- CsLiO4S [#62], zinc replacing lithium (Zn(Li)): r²SCAN with HSE06 band edges (remark: The perfect crystal gains by a distortion that a defect or a carrier set off in another calculation, so it is probably unstable at 0 K, and these numbers are for the undistorted form) zero-phonon line (ZPL) for hole capture at q = -1 4.67 eV, Franck–Condon shift for hole capture at charge -1 2.10 eV, mean energy of the phonons coupled to hole capture by a centre of charge -1 37 meV, lower bound on the HR factor for hole capture at charge -1 56.6, classical barrier for nonradiative hole capture in charge state -1 0.78 eV, peak photon energy emitted if hole capture by the -1 charge state is radiative 2.56 eV
- CuO6Y3 [#2], vacancy on the yttrium sublattice (V(Y)), site 2i at 0.39 0.47 0.73, in equilibrium with the phases into which the crystal would decompose: r²SCAN with HSE06 band edges (remark: further charges may be stable) defect formation enthalpy with the Fermi energy at midgap 3.07 eV
- 4H-CSi [#186], complex of vanadium replacing silicon and a hydrogen interstitial defect: HSE06 magnetic moment (q = +2) 0 Bohr magnetons, magnetic moment (q = +1) 1 Bohr magnetons, magnetic moment (q = 0) 2 Bohr magnetons, magnetic moment (q = -1) 1 Bohr magnetons, magnetic moment (q = -2) 2 Bohr magnetons
- TmAuIn [P-62m], (11-21) surface, ending in AuIn over Tm: r²SCAN vacuum work function 4.2 eV
- MnSe4Zn3 [#121], (110)-oriented surface, terminated by ZnMnSe2 over Zn2Se2 and, on the other side, terminated by Zn2Se2 over ZnMnSe2: r²SCAN averaged surface energy E_surf 0.44 J/m^2, half the trace of the mean surface stress tensor (tensile positive) 0.3 N/m
- GeNi2 [#62], dilute As dopant: r²SCAN (remark: it replaces Ge) solution energy at the solubility limit 0.40 eV, solute-induced volume change 1.2 Å³ per solute atom
- ScAsO4 [Cmcm], (011) surface, ending in 4 O over As, from the bulk band edges: r²SCAN E_vac − E_CBM 4.7 eV
- MoN [P63/mmc], dilute W solute: r²SCAN (remark: it replaces Mo; with a chemical potential of 0.0 eV for the replaced atom) ΔH_sol (elemental solute reference) 0.17 eV